First-principles data

formula & system & method & remark & result \\
\hline
tBuCOOH adsorbed on bare Cu(111) & associative (non-dissociative) adsorption at 1.14 nm⁻² & rev-vdW-DF2 & - & shortest interfacial O-Cu bond, adsorbate O to substrate Cu 2.11 angstrom \\
isolated neutral H–Cs atom pair & pair energy minus the sum of the isolated-atom energies, lowest state found & scalar-relativistic Hartree-Fock & not checked against measurements & interaction potential at an internuclear distance of 0.25 Å 738.7 eV; interaction potential at an internuclear distance of 0.3 Å 499.5 eV; interaction potential at an internuclear distance of 0.35 Å 350.7 eV; interaction potential at an internuclear distance of 0.4 Å 255.6 eV; interaction potential at an internuclear distance of 0.45 Å 192.5 eV; interaction potential at an internuclear distance of 0.5 Å 148.9 eV \\
amorphous SiO2 on amorphous InGaZnO4 (model 2) & O atom (bonded to 1 Zn at 1.86 Å and 2 Ga at 1.87 to 1.89 Å; 1.8 Å into the amorphous InGaZnO4 from the interface) in a stack & HSE06 ΔSCF & atoms' shifts narrowly missed their lab check; one small model of the interface & ΔBE(O 1s) vs. the amorphous InGaZnO$_4$ interior mean 0.70 eV \\
reduced-density amorphous InGaZnO$_4$ (ρ = 5.53 g cm⁻³) & O atom (bonded to 3 In and 1 Ga; 3.10 Å from the defect) at an O vacancy holding one H (charge -1; as H on metal; the missing O was bonded to 4 In; nearest metals In at 1.9 Å, In at 2.0 Å, In at 2.5 Å, In at 2.7 Å and Ga at 3.6 Å) & HSE06 on r2SCAN geometries & such values missed their lab check; a learned potential made the glass; metals trap two of the electrons, and in HSE06 such forms are almost never as stable as charge +1; includes a lasting rearrangement of the glass; the sign means little, as η is near 1 & ¹⁷O quadrupolar coupling constant C_Q -2.19 MHz \\